DFT results

Q: What does DFT (r2SCAN) give for Sn substituting for Ga (next to 8 Ga, 2 Mg and 2 Zn) in MgZnGa6 [P4/mmm] (1 in 24) (remark: doubtful)?
A: The ΔE<sub>sub</sub> is 0.30 eV.

Task: estimate the vdW-DF2 result for the neutral point defect Sr<sub>i</sub> in SrMg<sub>2</sub>Ti<sub>2</sub>O<sub>7</sub> (strontium magnesium titanium oxide) [Imm2] (24-atom host supercell) (remark: doubtful).
Answer: total magnetic moment per cell 0.000 μB and maximum spin magnetic moment on a single atom 0.000 μB

Task: estimate the DFT (r2SCAN) result for BaCuAuP<sub>4</sub> (barium copper gold phosphide) [Fdd2].
Answer: average distance d<sub>avg</sub> from Cu to the 2 nearest atoms 2.231 angstrom

Task: estimate the PBEsol+D3(BJ) result for Rb<sub>2</sub>SnI<sub>6</sub> (rubidium tin iodide) [P2<sub>1</sub>/c] (remark: doubtful: it includes the strain energy of another functional's geometry).
Answer: formation energy per atom -1.27 eV per atom

Q: What does DFT (r2SCAN) give for the (111) surface plane of Cs<sub>2</sub>TaI<sub>6</sub> (cesium tantalum iodide) [Fm-3m] (13.1 Å thick layer)?
A: The average distance from each atom to its closest neighbor is 3.072 angstrom, the z<sub>max</sub> − z<sub>min</sub> of the slab's atomic positions is 9.989 angstrom and the shortest interatomic distance d<sub>min</sub> is 2.792 angstrom.

Q: What does r2SCAN+SOC give for the point defect Sb<sub>Ge</sub> in IrGe<sub>2</sub> (iridium germanide) [Fm-3m] (1 of 16 replaced)?
A: The ΔE<sub>sub</sub> is 0.23 eV.

Task: estimate the SevenNet-0 (machine-learned potential) result for Ru2CoAl3 [I4/mmm].
Answer: G<sub>Hill</sub> 58.01 GPa, E<sub>Hill</sub> 157.4 GPa, stiffness matrix element C11 270.0 GPa, stiffness matrix element C12 129.2 GPa, stiffness matrix element C13 153.0 GPa and stiffness matrix element C33 235.9 GPa

Q: What does hybrid DFT (HSE06) give for the point defect Si<sub>As</sub> in AsBa<sub>2</sub>BiCd [Cmc2<sub>1</sub>] (1 of 6 replaced)?
A: The calculated largest eigenvalue gap in the neighborhood of the Fermi level is 0.418 eV and the calculated energy gap between occupied and unoccupied states is 0.000 eV.

Task: estimate the r2SCAN+D3(BJ) result for the (11-20) surface of Ga2Al2NP3 [R3m] (3.7 Å film).
Answer: surface energy per unit area 0.63 J m-2

Q: What does vdW-DF-cx give for a sheet of MnSn2O2Cl2 [C2/m] (2 layers) (remark: not the ground state)?
A: The net magnetization is 0.71 μB/atom.

Q: What does hybrid DFT (HSE06) give for ScTaO4 [Pmn21]?
A: The calculated energy gap is 5.82 eV.

Q: What does HISS give for the (11-20) surface of RbTlS [P3m1] (6.4 Å film)?
A: The valence band maximum below the vacuum level is 4.43 eV.

Task: estimate the r2SCAN+D3(BJ)-ATM result for the (100) surface plane of Ca<sub>2</sub>AlF<sub>8</sub> (calcium aluminum fluoride) [C2/m] (8.8 Å thick layer).
Answer: surface energy per unit area 0.75 J m-2

Task: estimate the MACE-MPA-0 (machine-learned potential) result for Sr<sub>2</sub>IrRhO<sub>8</sub> (strontium iridium rhodium oxide) [C2].
Answer: formation energy per atom -1.56 eV per atom

Task: estimate the rVV10 result for a neutral Se vacancy (site 2 of 5) in HfPt4Se10 [P-3m1] (45-atom cell, from the pure elements).
Answer: E<sub>f</sub> 1.67 eV

Q: What does hybrid DFT (HSE06) give for the neutral point defect v<sub>Ru</sub> in RuAgO<sub>3</sub> (ruthenium silver oxide) [Pmmm] (30-atom supercell, elemental reference states) (remark: doubtful: it includes the strain energy of another functional's geometry)?
A: The E<sub>f</sub> is 4.07 eV.

Task: estimate the r2SCAN+SOC result for the (001) surface of BaAg4Sb2 [P42/mnm] (11.2 Å film) (remark: doubtful: it includes the strain energy of another functional's geometry).
Answer: surface energy per unit area 0.61 J m-2

Task: estimate the DFT (PBEsol) result for intermetallic ZrTiSn [I4/mmm] (remark: without LO-TO splitting).
Answer: highest phonon wavenumber at q = 0 (without LO–TO splitting) 281 cm-1

Task: estimate the DFT (PBEsol) result for the point defect F<sub>O</sub> in MoO<sub>2</sub> (molybdenum oxide) [Fm-3m] (1 of 32 replaced).
Answer: total magnetic moment per cell 31 μB and maximum spin magnetic moment on a single atom 1.349 μB

Task: estimate the HISS result for GeSi<sub>5</sub> [R32].
Answer: calculated energy gap 1.19 eV

Task: estimate the DFT (r2SCAN) result for the (010) surface plane of intermetallic V<sub>7</sub>Ru<sub>5</sub> [Cmmm] (6.3 Å thick layer).
Answer: density of states within about 0.2 eV of the Fermi energy 0.938 states/eV per atom

Task: estimate the hybrid DFT (HSE06) result for Ba2Ir3O9 [I23] (remark: doubtful: a missing or small moment may come from starting with too little spin, or none).
Answer: formation energy per atom -1.36 eV per atom

Q: What does AM05 give for ZrRh<sub>5</sub>P (zirconium rhodium phosphide) [P4/mmm]?
A: The density of states within about 0.4 eV of the Fermi energy is 0.755 states/eV per atom.

Q: What does DFT (r2SCAN) give for GdCu<sub>2</sub>Ge<sub>2</sub> (gadolinium copper germanide) [I4/mmm]?
A: The net magnetization is 1.41 μB/atom.